Simulation summary

adsorbate-free CoSi$_2$(111) cut to expose an intact Si-Co-Si sandwich layer, C atom (bonded to 3 F, and to Si of the surface) of intact adsorbed CF3, adsorbed at a surface density of 0.91 × 10¹⁴ per cm² by PBEsol ΔSCF on r2SCAN+rVV10 geometries (remark: not checked against measurements; at best metastable, as a reacted form is lower) -> C 1s BE shift from C with 4 bonded H neighbors in CH$_4$ vapor (WF of the adsorbate-free surface added) 4.07 eV